{"formula": "Ta4CrC5", "sg": "R-3m", "xc": "PET-OMat-S (machine-learned potential)", "bulk modulus B0 [GPa]": 278}